Relaxed structures from a DFT study of interstitial N at the threading edge (a-type) dislocation in AlN (P63mc)

They can include metastable forms and reference structures, such as a clean host or a free molecule. Learned potentials proposed many of the starting structures, and made any amorphous part.

The defect in the dipole's cell (Al340N341, charge -1), relaxed in r2SCAN:
681
Lattice="26.4386 0 -0.0002 1.6211 26.9622 -0.0001 0 0 9.9566" pbc="T T T"
Al 23.56 18.91 0.024
Al 26.345 19.293 0.005
Al 2.872 19.496 0.002
Al 24.195 21.866 0.045
N 8.994 9.063 1.824
N 22.228 16.188 1.826
N 21.031 19.173 1.85
N 18.08 19.397 1.847
N 20.076 21.973 1.847
N 18.896 0.206 1.898
N 22.169 0.156 1.901
N 25.469 0.251 1.902
N 2.357 0.419 1.9
N 15.568 0.393 1.895
N 5.677 0.593 1.9
N 12.254 0.58 1.897
N 8.967 0.67 1.899
N 20.555 2.827 1.895
N 23.79 2.829 1.897
N 0.623 2.928 1.899
N 17.306 2.915 1.897
N 3.939 3.096 1.9
N 14 3.096 1.898
N 7.299 3.305 1.902
N 10.648 3.309 1.902
N 18.999 5.526 1.893
N 22.179 5.48 1.893
N 25.366 5.515 1.896
N 2.153 5.636 1.901
N 15.791 5.652 1.898
N 5.447 5.853 1.908
N 12.505 5.875 1.907
N 8.982 6.252 1.934
N 20.66 8.19 1.883
N 23.725 8.176 1.885
N 17.619 8.297 1.883
N 26.781 8.262 1.887
N 3.344 8.449 1.885
N 14.635 8.487 1.88
N 6.223 8.738 1.861
N 11.768 8.767 1.857
N 22.202 10.875 1.874
N 25.191 10.921 1.878
N 19.222 10.964 1.873
N 1.7 11.104 1.883
N 16.288 11.166 1.876
N 4.603 11.359 1.877
N 13.386 11.396 1.871
N 7.495 11.617 1.861
N 10.489 11.629 1.859
N 20.734 13.609 1.86
N 23.691 13.568 1.865
N 26.611 13.754 1.879
N 17.832 13.85 1.871
N 3.075 14.011 1.883
N 14.916 14.063 1.871
N 5.999 14.23 1.876
N 8.992 14.311 1.871
N 11.987 14.252 1.87
N 25.11 16.376 1.872
N 19.374 16.526 1.862
N 1.548 16.668 1.887
N 16.45 16.739 1.864
N 4.487 16.872 1.884
N 13.5 16.906 1.871
N 7.482 16.981 1.88
N 10.5 16.991 1.876
N 23.605 18.955 1.872
N 26.375 19.312 1.889
N 2.886 19.506 1.888
N 5.915 19.628 1.886
N 15.091 19.554 1.87
N 8.982 19.678 1.883
N 12.05 19.653 1.878
N 24.088 21.799 1.947
N 27.391 22.04 1.907
N 16.89 22.14 1.872
N 4.181 22.209 1.897
N 7.375 22.31 1.892
N 10.548 22.333 1.887
N 13.714 22.274 1.882
N 22.142 24.428 1.903
N 25.504 24.524 1.909
N 2.407 24.715 1.902
N 18.743 24.667 1.888
N 15.445 24.84 1.889
N 5.701 24.878 1.898
N 8.955 24.97 1.895
N 12.191 24.958 1.892
Al 19.488 18.356 2.442
Al 22.634 20.488 2.425
Al 18.48 21.18 2.397
Al 20.372 23.676 2.428
Al 18.917 2.011 2.474
Al 22.168 1.962 2.476
Al 25.441 2.047 2.479
Al 2.312 2.209 2.479
Al 15.619 2.184 2.474
Al 5.648 2.393 2.478
Al 12.295 2.382 2.475
Al 8.974 2.482 2.476
Al 20.578 4.623 2.478
Al 23.777 4.625 2.479
Al 0.564 4.719 2.482
Al 17.37 4.712 2.478
Al 3.837 4.882 2.484
Al 14.109 4.885 2.48
Al 7.194 5.093 2.504
Al 10.754 5.101 2.5
Al 19.105 7.322 2.48
Al 22.188 7.274 2.481
Al 25.279 7.309 2.483
Al 1.912 7.426 2.487
Al 16.054 7.446 2.482
Al 4.913 7.618 2.489
Al 13.071 7.64 2.485
Al 7.745 7.925 2.493
Al 10.256 7.944 2.495
Al 20.687 9.981 2.478
Al 23.708 9.966 2.481
Al 17.696 10.095 2.478
Al 26.716 10.055 2.484
Al 3.234 10.246 2.484
Al 14.758 10.29 2.477
Al 6.135 10.515 2.478
Al 11.861 10.542 2.475
Al 8.996 10.762 2.475
Al 22.201 12.655 2.474
Al 25.194 12.701 2.481
Al 19.224 12.753 2.472
Al 1.694 12.898 2.483
Al 16.311 12.971 2.471
Al 4.601 13.149 2.482
Al 13.398 13.187 2.473
Al 7.515 13.368 2.481
Al 10.478 13.38 2.479
Al 23.706 15.328 2.473
Al 20.72 15.381 2.462
Al 26.622 15.539 2.485
Al 17.849 15.66 2.463
Al 3.076 15.806 2.485
Al 14.931 15.861 2.468
Al 6.011 16.005 2.483
Al 11.982 16.028 2.475
Al 8.995 16.082 2.48
Al 22.23 17.905 2.452
Al 25.074 18.143 2.495
Al 1.469 18.465 2.489
Al 16.548 18.54 2.457
Al 4.432 18.658 2.484
Al 13.55 18.693 2.469
Al 7.461 18.762 2.48
Al 10.512 18.773 2.475
Al 25.843 21.047 2.491
Al 2.62 21.278 2.48
Al 15.274 21.34 2.453
Al 5.806 21.41 2.477
Al 12.119 21.439 2.468
Al 8.968 21.464 2.474
Al 23.847 23.601 2.484
Al 27.224 23.82 2.479
Al 17.058 23.92 2.451
Al 4.091 23.992 2.477
Al 7.347 24.098 2.475
Al 10.571 24.123 2.472
Al 13.794 24.063 2.465
Al 22.142 26.255 2.469
Al 25.455 26.327 2.478
Al 18.814 26.445 2.463
Al 2.348 26.502 2.479
Al 15.499 26.632 2.467
Al 5.669 26.67 2.476
Al 8.957 26.768 2.474
Al 12.216 26.756 2.471
N 7.713 7.839 4.346
N 10.285 7.849 4.346
N 8.997 10.732 4.332
N 20.703 15.344 4.34
N 23.718 15.297 4.348
N 22.229 17.849 4.305
N 19.466 18.313 4.328
N 18.419 21.164 4.328
N 18.914 2.039 4.386
N 22.17 1.986 4.388
N 25.444 2.073 4.388
N 2.314 2.239 4.389
N 15.615 2.216 4.385
N 5.653 2.422 4.393
N 12.288 2.411 4.39
N 8.973 2.507 4.392
N 20.58 4.638 4.382
N 23.778 4.64 4.383
N 0.562 4.737 4.385
N 17.372 4.728 4.383
N 3.834 4.904 4.39
N 14.112 4.906 4.387
N 7.212 5.128 4.396
N 10.738 5.133 4.396
N 19.11 7.319 4.372
N 22.189 7.274 4.374
N 25.276 7.309 4.375
N 1.899 7.419 4.374
N 16.068 7.435 4.37
N 4.883 7.594 4.367
N 13.102 7.613 4.365
N 20.685 9.969 4.366
N 23.711 9.956 4.369
N 26.723 10.041 4.371
N 17.689 10.076 4.365
N 3.241 10.226 4.371
N 14.752 10.267 4.366
N 6.139 10.487 4.36
N 11.856 10.512 4.356
N 22.201 12.636 4.358
N 19.208 12.727 4.356
N 25.209 12.68 4.365
N 1.711 12.877 4.372
N 16.295 12.945 4.362
N 4.617 13.126 4.369
N 13.383 13.162 4.361
N 7.523 13.347 4.357
N 10.47 13.359 4.354
N 26.634 15.52 4.37
N 17.834 15.63 4.352
N 3.088 15.785 4.374
N 14.916 15.837 4.359
N 6.019 15.99 4.369
N 11.972 16.011 4.361
N 8.994 16.07 4.364
N 25.063 18.126 4.362
N 1.462 18.446 4.38
N 16.538 18.519 4.353
N 4.43 18.649 4.378
N 13.542 18.682 4.363
N 7.459 18.758 4.374
N 10.508 18.768 4.369
N 22.604 20.553 4.357
N 25.817 21.054 4.415
N 2.609 21.285 4.395
N 15.262 21.341 4.365
N 5.801 21.418 4.385
N 12.114 21.444 4.374
N 8.965 21.471 4.379
N 23.836 23.625 4.406
N 20.375 23.766 4.355
N 27.219 23.845 4.395
N 17.049 23.949 4.375
N 4.09 24.015 4.39
N 7.347 24.118 4.385
N 10.569 24.14 4.381
N 13.789 24.082 4.377
N 22.141 26.289 4.392
N 25.456 26.353 4.394
N 2.351 26.533 4.391
N 18.808 26.492 4.379
N 5.673 26.699 4.39
N 15.492 26.664 4.383
N 8.958 26.792 4.387
N 12.212 26.78 4.385
Al 5.434 5.861 4.944
Al 12.522 5.881 4.94
Al 8.989 6.307 4.863
Al 8.995 9.005 4.945
Al 19.371 16.509 4.943
Al 18.101 19.384 4.95
Al 18.89 0.229 4.96
Al 22.163 0.175 4.963
Al 25.466 0.273 4.966
Al 2.355 0.446 4.967
Al 15.568 0.417 4.961
Al 5.679 0.615 4.964
Al 12.255 0.599 4.959
Al 8.969 0.688 4.961
Al 20.554 2.842 4.963
Al 23.789 2.846 4.965
Al 17.305 2.934 4.961
Al 0.622 2.95 4.965
Al 3.938 3.121 4.963
Al 14.003 3.117 4.959
Al 7.3 3.331 4.956
Al 10.65 3.331 4.954
Al 19.003 5.534 4.962
Al 22.179 5.489 4.964
Al 25.362 5.526 4.964
Al 2.143 5.648 4.961
Al 15.803 5.66 4.957
Al 20.66 8.187 4.966
Al 23.724 8.176 4.968
Al 17.622 8.289 4.965
Al 26.778 8.258 4.97
Al 3.337 8.436 4.97
Al 14.643 8.471 4.965
Al 6.226 8.705 4.96
Al 11.764 8.73 4.958
Al 22.2 10.868 4.967
Al 25.196 10.911 4.971
Al 19.214 10.953 4.964
Al 1.708 11.089 4.972
Al 16.281 11.148 4.962
Al 4.615 11.338 4.969
Al 13.376 11.374 4.963
Al 7.508 11.589 4.965
Al 10.48 11.601 4.963
Al 20.723 13.595 4.962
Al 23.695 13.555 4.97
Al 26.621 13.741 4.972
Al 17.821 13.834 4.955
Al 3.089 13.991 4.972
Al 14.905 14.044 4.96
Al 6.013 14.211 4.97
Al 11.977 14.233 4.964
Al 8.994 14.297 4.966
Al 22.22 16.171 4.962
Al 25.101 16.366 4.975
Al 1.551 16.65 4.976
Al 16.448 16.723 4.955
Al 4.491 16.857 4.975
Al 13.496 16.891 4.962
Al 7.484 16.971 4.971
Al 10.5 16.982 4.966
Al 23.536 18.951 4.962
Al 21.045 19.089 4.953
Al 26.333 19.289 4.993
Al 2.865 19.495 4.982
Al 15.102 19.545 4.957
Al 5.908 19.625 4.975
Al 12.055 19.649 4.964
Al 8.981 19.677 4.969
Al 23.995 21.783 4.969
Al 16.887 22.148 4.954
Al 19.907 22.089 5.004
Al 27.362 22.05 4.979
Al 4.17 22.221 4.973
Al 7.372 22.32 4.969
Al 10.55 22.341 4.964
Al 13.721 22.281 4.959
Al 22.124 24.452 4.964
Al 25.486 24.538 4.971
Al 2.398 24.737 4.971
Al 18.738 24.702 4.964
Al 5.699 24.899 4.968
Al 15.449 24.858 4.958
Al 8.957 24.986 4.964
Al 12.194 24.972 4.961
N 6.222 8.739 6.839
N 11.767 8.767 6.836
N 8.993 9.063 6.802
N 13.385 11.396 6.849
N 7.495 11.617 6.84
N 10.489 11.629 6.837
N 20.733 13.609 6.839
N 23.69 13.57 6.845
N 17.83 13.848 6.846
N 14.915 14.062 6.849
N 8.992 14.311 6.85
N 11.986 14.252 6.848
N 22.224 16.19 6.818
N 19.364 16.519 6.83
N 16.445 16.737 6.843
N 13.497 16.905 6.849
N 23.572 18.997 6.824
N 20.991 19.145 6.785
N 18.064 19.399 6.828
N 15.083 19.555 6.845
N 19.975 22.015 6.777
N 18.893 0.208 6.876
N 22.165 0.154 6.879
N 25.467 0.248 6.879
N 2.356 0.418 6.878
N 15.566 0.397 6.873
N 5.677 0.592 6.878
N 12.253 0.581 6.875
N 8.967 0.671 6.878
N 20.555 2.827 6.874
N 23.789 2.828 6.876
N 0.623 2.927 6.877
N 17.305 2.916 6.875
N 3.939 3.096 6.879
N 13.999 3.097 6.876
N 7.299 3.305 6.881
N 10.648 3.309 6.88
N 18.999 5.526 6.872
N 22.179 5.48 6.871
N 25.366 5.515 6.874
N 2.153 5.636 6.879
N 15.791 5.653 6.877
N 5.446 5.853 6.886
N 12.505 5.875 6.885
N 8.982 6.253 6.912
N 20.66 8.19 6.862
N 23.725 8.177 6.864
N 17.618 8.297 6.861
N 26.78 8.263 6.866
N 3.343 8.45 6.863
N 14.635 8.487 6.859
N 22.202 10.876 6.853
N 25.19 10.922 6.857
N 19.221 10.964 6.852
N 1.699 11.105 6.861
N 16.288 11.165 6.854
N 4.602 11.36 6.856
N 26.609 13.758 6.858
N 3.074 14.012 6.861
N 5.999 14.23 6.854
N 25.101 16.386 6.851
N 1.545 16.67 6.865
N 4.485 16.872 6.862
N 7.48 16.981 6.858
N 10.499 16.991 6.854
N 26.362 19.313 6.872
N 2.879 19.505 6.867
N 5.912 19.627 6.865
N 8.98 19.678 6.861
N 12.047 19.653 6.855
N 24.012 21.788 6.879
N 27.375 22.038 6.881
N 16.872 22.139 6.852
N 4.177 22.208 6.874
N 7.372 22.31 6.87
N 10.545 22.333 6.865
N 13.709 22.275 6.86
N 22.128 24.426 6.885
N 25.496 24.517 6.887
N 2.404 24.713 6.88
N 18.734 24.68 6.869
N 15.441 24.842 6.866
N 5.699 24.877 6.876
N 8.955 24.97 6.873
N 12.19 24.958 6.87
Al 19.222 12.752 7.45
Al 16.309 12.969 7.449
Al 20.712 15.381 7.441
Al 17.843 15.654 7.439
Al 14.927 15.859 7.447
Al 22.212 17.924 7.413
Al 19.468 18.342 7.416
Al 16.536 18.538 7.437
Al 13.545 18.693 7.447
Al 25.804 21.052 7.444
Al 18.449 21.172 7.423
Al 15.263 21.339 7.439
Al 12.115 21.439 7.447
Al 23.837 23.585 7.449
Al 20.362 23.68 7.438
Al 17.052 23.921 7.435
Al 10.57 24.123 7.45
Al 13.792 24.063 7.444
Al 22.138 26.255 7.449
Al 15.498 26.634 7.448
Al 12.216 26.757 7.45
Al 18.917 2.012 7.453
Al 22.167 1.961 7.454
Al 25.441 2.046 7.456
Al 2.311 2.208 7.457
Al 15.618 2.186 7.454
Al 5.648 2.393 7.457
Al 12.294 2.383 7.454
Al 8.974 2.483 7.455
Al 20.578 4.623 7.456
Al 23.777 4.625 7.458
Al 0.563 4.719 7.46
Al 17.37 4.712 7.456
Al 3.837 4.882 7.462
Al 14.109 4.885 7.459
Al 7.194 5.093 7.482
Al 10.754 5.101 7.478
Al 19.105 7.322 7.459
Al 22.188 7.274 7.459
Al 25.279 7.309 7.462
Al 1.911 7.426 7.465
Al 16.054 7.446 7.461
Al 4.913 7.618 7.467
Al 13.071 7.64 7.463
Al 7.745 7.925 7.471
Al 10.256 7.944 7.473
Al 20.687 9.981 7.456
Al 23.707 9.966 7.459
Al 17.696 10.094 7.456
Al 26.715 10.056 7.463
Al 3.233 10.247 7.462
Al 14.757 10.289 7.455
Al 6.134 10.515 7.457
Al 11.86 10.542 7.453
Al 8.996 10.762 7.454
Al 22.2 12.656 7.452
Al 25.194 12.703 7.46
Al 1.692 12.9 7.461
Al 4.6 13.149 7.46
Al 13.397 13.186 7.452
Al 7.514 13.368 7.46
Al 10.477 13.38 7.457
Al 23.704 15.332 7.455
Al 26.616 15.546 7.461
Al 3.073 15.807 7.463
Al 6.009 16.006 7.462
Al 11.981 16.028 7.454
Al 8.993 16.082 7.458
Al 25.039 18.163 7.461
Al 1.458 18.466 7.468
Al 4.427 18.658 7.462
Al 7.459 18.762 7.458
Al 10.51 18.773 7.453
Al 22.542 20.509 7.513
Al 2.611 21.278 7.453
Al 5.803 21.41 7.454
Al 8.966 21.463 7.452
Al 27.219 23.817 7.455
Al 4.089 23.991 7.455
Al 7.346 24.098 7.453
Al 25.452 26.324 7.451
Al 2.347 26.501 7.455
Al 18.811 26.451 7.453
Al 5.669 26.669 7.454
Al 8.956 26.768 7.452
N 21.461 20.754 9.171
N 16.069 7.434 9.349
N 4.883 7.594 9.346
N 13.102 7.612 9.343
N 7.712 7.839 9.324
N 10.285 7.849 9.324
N 20.685 9.969 9.344
N 23.71 9.957 9.347
N 26.722 10.042 9.349
N 17.689 10.075 9.344
N 3.241 10.226 9.349
N 14.751 10.264 9.344
N 6.139 10.487 9.338
N 11.856 10.511 9.334
N 8.997 10.732 9.311
N 22.2 12.639 9.336
N 19.208 12.727 9.335
N 25.206 12.685 9.343
N 1.711 12.876 9.349
N 16.291 12.939 9.34
N 4.617 13.126 9.347
N 13.381 13.161 9.34
N 7.523 13.347 9.335
N 10.47 13.358 9.332
N 20.7 15.349 9.318
N 23.711 15.311 9.328
N 26.638 15.516 9.346
N 17.818 15.612 9.33
N 14.91 15.835 9.338
N 6.019 15.99 9.347
N 11.97 16.011 9.34
N 8.993 16.069 9.342
N 22.203 17.905 9.285
N 25.073 18.119 9.334
N 19.403 18.254 9.307
N 16.516 18.515 9.33
N 13.536 18.682 9.342
N 10.506 18.768 9.348
N 18.442 21.159 9.337
N 15.267 21.342 9.349
N 18.914 2.036 9.365
N 22.171 1.988 9.366
N 25.447 2.078 9.366
N 2.316 2.241 9.367
N 15.617 2.211 9.365
N 5.654 2.423 9.371
N 12.289 2.41 9.369
N 8.974 2.507 9.37
N 20.58 4.637 9.36
N 23.778 4.641 9.361
N 0.562 4.739 9.363
N 17.372 4.727 9.361
N 3.834 4.905 9.368
N 14.113 4.904 9.366
N 7.213 5.128 9.374
N 10.739 5.132 9.374
N 19.11 7.319 9.351
N 22.189 7.275 9.352
N 25.276 7.31 9.353
N 1.899 7.42 9.352
N 3.089 15.784 9.353
N 1.469 18.445 9.358
N 4.433 18.648 9.356
N 7.46 18.757 9.352
N 23.007 20.602 9.412
N 25.879 21.072 9.381
N 2.627 21.287 9.369
N 5.806 21.419 9.363
N 12.116 21.445 9.353
N 8.967 21.471 9.357
N 23.875 23.649 9.384
N 20.391 23.747 9.355
N 17.051 23.946 9.352
N 27.232 23.853 9.374
N 4.094 24.018 9.368
N 7.349 24.118 9.363
N 10.57 24.14 9.359
N 13.79 24.082 9.356
N 22.146 26.292 9.37
N 25.464 26.37 9.368
N 2.355 26.539 9.368
N 18.812 26.476 9.366
N 5.674 26.7 9.368
N 15.493 26.661 9.362
N 8.958 26.792 9.365
N 12.213 26.78 9.363
Al 8.989 6.307 9.842
Al 18.891 0.223 9.938
Al 22.166 0.178 9.941
Al 25.472 0.282 9.944
Al 2.358 0.449 9.945
Al 15.573 0.408 9.939
Al 5.68 0.616 9.942
Al 12.257 0.597 9.938
Al 8.97 0.688 9.939
Al 20.553 2.841 9.941
Al 23.79 2.848 9.943
Al 17.306 2.932 9.939
Al 0.623 2.953 9.943
Al 3.939 3.122 9.941
Al 14.004 3.115 9.938
Al 7.301 3.331 9.934
Al 10.65 3.33 9.932
Al 19.003 5.533 9.94
Al 22.179 5.489 9.942
Al 25.362 5.527 9.942
Al 2.143 5.649 9.939
Al 15.803 5.659 9.935
Al 5.435 5.862 9.922
Al 12.522 5.88 9.919
Al 20.661 8.188 9.944
Al 23.724 8.177 9.946
Al 17.622 8.289 9.943
Al 26.777 8.259 9.948
Al 3.338 8.437 9.948
Al 14.643 8.469 9.943
Al 6.226 8.705 9.938
Al 11.764 8.73 9.936
Al 8.995 9.005 9.923
Al 22.2 10.87 9.945
Al 25.195 10.914 9.949
Al 19.214 10.952 9.943
Al 1.709 11.088 9.95
Al 16.279 11.145 9.941
Al 4.615 11.338 9.947
Al 13.376 11.373 9.941
Al 7.508 11.589 9.943
Al 10.48 11.6 9.942
Al 20.724 13.599 9.939
Al 23.691 13.564 9.947
Al 17.816 13.825 9.935
Al 3.089 13.991 9.95
Al 14.904 14.042 9.938
Al 6.013 14.211 9.948
Al 11.976 14.233 9.942
Al 8.994 14.297 9.944
Al 22.211 16.202 9.925
Al 19.349 16.486 9.927
Al 16.443 16.72 9.931
Al 13.494 16.892 9.94
Al 7.484 16.971 9.949
Al 10.499 16.982 9.945
Al 20.93 19.087 9.926
Al 18.08 19.381 9.919
Al 15.094 19.548 9.937
Al 8.981 19.678 9.947
Al 12.052 19.65 9.943
Al 20.164 21.929 9.947
Al 16.922 22.142 9.927
Al 7.375 22.321 9.947
Al 10.552 22.342 9.942
Al 13.726 22.281 9.937
Al 22.131 24.451 9.936
Al 25.507 24.568 9.948
Al 2.406 24.744 9.949
Al 18.765 24.659 9.936
Al 5.702 24.901 9.946
Al 15.455 24.853 9.935
Al 8.958 24.987 9.943
Al 12.196 24.972 9.939
Al 26.622 13.739 9.951
Al 25.109 16.362 9.951
Al 1.553 16.65 9.954
Al 4.493 16.857 9.953
Al 5.91 19.625 9.953
Al 27.401 22.058 9.955
Al 4.18 22.223 9.951
